Simulation summary

crystal  system  method  remark  result
α-cristobalite SiO₂(101) surface with 4.9 single silanol groups per nm²  N atom (in C4H13N2OSi; bonded to 2 C and Si; one of 2 alike) of the adsorbed product of the step O-SiH(NMe2)2* + H2O2 → O-Si(NMe2)2(OH)* + H2O (earlier: SiH(NMe2)3 binds at O-H and loses NMe2 as HNMe2), coverage 0.61 per nm²  r2SCAN ΔSCF on r2SCAN+rVV10 geometries  not checked against measurements; the product may have lower forms  core-level N 1s binding-energy shift (relative to N bonded to 2 C and Si in gaseous SiH(NMe2)3) 0.54 eV; initial-state part of the N 1s shift (relative to N bonded to 2 C and Si in gaseous SiH(NMe2)3) 0.96 eV; final-state (screening) part of the N 1s shift (relative to N bonded to 2 C and Si in gaseous SiH(NMe2)3) -0.42 eV
OH/NH-terminated β-Si₃N₄(0001) with 6.0 OH nm⁻² and 6.0 NH nm⁻²  N atom (in C11H24HfN3; bonded to 2 C and Hf; N-C 1.45 Å, N-Hf 2.12 Å) of reacted HfCp(NMe2)3 (turned into C11H24HfN3 (with H from the slab, on O)), coverage 0.67 per nm²  PBEsol ΔSCF on r2SCAN+rVV10 geometries  not checked against measurements; the surface is metastable, as it has a lower form; other products may be lower  core-level N 1s binding-energy shift (relative to N bonded to 2 C and Hf in gaseous HfCp(NMe2)3, a mean over 3 such atoms) -0.39 eV
zincblende BN  complex of interstitial hydrogen and magnesium substituting for boron, charge 0, atom: N with 1 H at 0.99 Å, 3 B at 1.59 to 1.60 Å and 1 Mg at 1.84 Å, 1.0 Å from the defect  r2SCAN ΔSCF  such values missed their lab check  core-level N 1s binding-energy shift (relative to the perfect crystal) 0.65 eV; initial-state part of the N 1s shift (relative to the perfect crystal) 0.47 eV; final-state (screening) part of the N 1s shift (relative to the perfect crystal) 0.18 eV
hydroxylated monoclinic HfO2(-111), with 2.3 terminal OH and 2.3 bridging OH per nm²  N atom (in C8H19N2OW; bonded to C and W, and to Hf of the surface) of the adsorbed product of the step O-W(NtBu)2(NMe2)* + H2O → O-W(NtBu)2(OH)* + HNMe2 (earlier: W(NtBu)2(NMe2)2 binds at O-H and loses NMe2 as HNMe2), coverage 0.76 per nm²  PBEsol ΔSCF on r2SCAN+rVV10 geometries  not checked against measurements; the product may have lower forms  core-level N 1s binding-energy shift (relative to N bonded to C and W in gaseous W(NtBu)2(NMe2)2) 0.15 eV
epitaxial Al₀.₂₅Ga₀.₇₅N constrained to the in-plane lattice of its GaN(0001) substrate  N atom (bonded to 4 Ga at 1.93 to 1.97 Å; 3.2 Å from the defect's centre; 6.2 Å into the GaN from the interface at the N face (000-1) of GaN) at an N vacancy (charge +1; 6.2 Å into the GaN from the interface at the N face (000-1) of GaN) in a stack  r2SCAN ΔSCF on HSE06 geometries  atoms' shifts narrowly missed their lab check; one small model of the interface; the alloy is an ordered stand-in  core-level N 1s binding-energy shift (relative to the mean line inside the GaN without the defect) 0.38 eV
clean (10-10)-oriented AlN surface  N atom (bonded to 2 C and Hf, and to Al of the surface; one of 3 alike) of intact adsorbed Hf(NEtMe)4, coverage 0.59 per nm²  PBEsol ΔSCF on r2SCAN+rVV10 geometries  not checked against measurements; partly dissociated, with a bond stretched by over 18%; at best metastable, as a reacted form is lower  core-level N 1s binding-energy shift (relative to N bonded to 2 C and Hf in gaseous Hf(NEtMe)4) 0.55 eV
pristine (001) facet of C54-type TiSi₂  N atom (in C6H18N3Ti; bonded to 2 C and Ti, and to Ti of the surface; one of 2 alike) of reacted TiCp(NMe2)3 (split into C6H18N3Ti (on Si and Ti) and C5H5 (on Ti)), coverage 0.64 per nm²  r2SCAN ΔSCF on r2SCAN+rVV10 geometries  not checked against measurements; the thin slab distorts; the surface is metastable, as it has a lower form; other products may be lower  core-level N 1s binding-energy shift (relative to N bonded to 2 C and Ti in gaseous TiCp(NMe2)3, after adding the adsorbate-free surface's work function) -0.66 eV; initial-state part of the N 1s shift (relative to N bonded to 2 C and Ti in gaseous TiCp(NMe2)3, after adding the adsorbate-free surface's work function) 1.18 eV; final-state (screening) part of the N 1s shift (relative to N bonded to 2 C and Ti in gaseous TiCp(NMe2)3, after adding the adsorbate-free surface's work function) -1.84 eV
SiO₂/Si₃N₄ stack  N atom (bonded to 3 Si at 1.66 to 1.80 Å; 2.6 Å from the defect's centre; 4.0 Å into the amorphous Si3N4 from the interface) at interstitial O (charge -2; 3.2 Å into the amorphous Si3N4 from the interface) in a stack  PBEsol ΔSCF on HSE06 geometries  atoms' shifts narrowly missed their lab check; one small model of the interface; not converged with the cell's size  core-level N 1s binding-energy shift (relative to the same atom without the defect) -1.13 eV; initial-state part of the N 1s shift (relative to the same atom without the defect) -1.10 eV; final-state (screening) part of the N 1s shift (relative to the same atom without the defect) -0.03 eV
SiO2 on the polar faces of Al0.25Ga0.75N  N atom (bonded to 1 Al at 1.79 Å and 3 Ga at 1.88 to 2.24 Å; 2.2 Å from the defect's centre; 1.5 Å into the Al0.25Ga0.75N from the interface at the metal face (0001) of Al0.25Ga0.75N) at a Ga dangling bond (backed by three N) (charge -1; 0.2 Å into the Al0.25Ga0.75N from the interface at the metal face (0001) of Al0.25Ga0.75N) in a stack  HSE06 ΔSCF  atoms' shifts narrowly missed their lab check; one small model of the interface  core-level N 1s binding-energy shift (relative to the mean line inside the Al0.25Ga0.75N without the defect) -1.48 eV
sapphire (Al₂O₃)  complex of yttrium substituting for aluminum and nitrogen substituting for oxygen, charge +1, atom: N with 1 O at 1.57 Å, 3 Al at 1.89 to 1.94 Å and 1 Y at 2.19 Å, part of the defect  HSE06 ΔSCF on r2SCAN geometries  such values missed their lab check  core-level N 1s binding-energy shift (relative to N on O's site at charge -1) 4.86 eV
bare monoclinic ZrO2(-111)  N atom (bonded to 2 C and Zr; one of 2 alike) of intact adsorbed Zr(NEtMe)4, coverage 0.75 per nm²  HSE06 ΔSCF on r2SCAN+rVV10 geometries  not checked against measurements  core-level N 1s binding-energy shift (relative to N bonded to 2 C and Zr in gaseous Zr(NEtMe)4) -0.50 eV
bare 4H-SiC(11-20)  N atom (in C4H12NSi; bonded to 2 C and Si, and to Si of the surface) of reacted SiMe3(NMe2) (split into C4H12NSi (on C and Si) and CH3 (on Si)), coverage 0.93 per nm²  PBEsol ΔSCF on r2SCAN+rVV10 geometries  not checked against measurements; other products may be lower  core-level N 1s binding-energy shift (relative to N bonded to 2 C and Si in gaseous SiMe3(NMe2)) 1.80 eV
Si₃N₄/GaN (polar faces)  N atom (bonded to 2 Si at 1.73 to 1.74 Å and 1 Ga at 1.88 Å; 2.9 Å from the defect's centre; 1.1 Å into the amorphous Si3N4 from the interface at the Ga face (0001) of GaN) at an N dangling bond (backed by two Si and one Ga) (charge -1; 1.3 Å into the amorphous Si3N4 from the interface at the Ga face (0001) of GaN) in a stack  PBEsol ΔSCF on HSE06 geometries  atoms' shifts narrowly missed their lab check; one small model of the interface; includes this model's interface dipole  core-level N 1s binding-energy shift (relative to the mean line inside the GaN without the defect) -1.00 eV; initial-state part of the N 1s shift (relative to the mean line inside the GaN without the defect) -1.53 eV; final-state (screening) part of the N 1s shift (relative to the mean line inside the GaN without the defect) 0.53 eV
pristine tungsten (110) substrate  N atom (bonded to 2 C and Ti, and to W of the surface; one of 3 alike) of intact adsorbed Ti(NMe2)4, coverage 0.88 per nm²  PBEsol ΔSCF on r2SCAN+rVV10 geometries  not checked against measurements; at best metastable, as a reacted form is lower  core-level N 1s binding-energy shift (relative to N bonded to 2 C and Ti in gaseous Ti(NMe2)4, after adding the adsorbate-free surface's work function) 0.73 eV
dimerized Si(100) (2×1) fully covered by OH/H pairs, one per dimer, with the OH groups in line along one side of the row  N atom (in C4H12NSi; bonded to 2 C and Si; accepting an H bond from O) of the adsorbed product of the step O-H* + SiH2(NEt2)2 → O-SiH2(NEt2)* + HNEt2, coverage 0.85 per nm²  PBEsol ΔSCF on r2SCAN+rVV10 geometries  not checked against measurements; the surface is metastable, as it has a lower form; the product may have lower forms  core-level N 1s binding-energy shift (relative to N bonded to 2 C and Si in gaseous SiH2(NEt2)2) -0.13 eV
nitrided SiO2 on Si0.75Ge0.25(110) strained to Si  N atom (bonded to 3 Si at 1.72 to 1.75 Å; 0.0 Å from the defect's centre; 0.2 Å into the Si0.75Ge0.25 from the interface) at an N dangling bond (backed by two Si) (charge 0; spin moment 1 μB; 0.2 Å into the Si0.75Ge0.25 from the interface) in a stack  r2SCAN ΔSCF on HSE06 geometries  atoms' shifts narrowly missed their lab check; one small model of the interface; the mean of any spin-split line; the defect has rebonded away from its first site  core-level N 1s binding-energy shift (relative to the same atom without the defect) 0.03 eV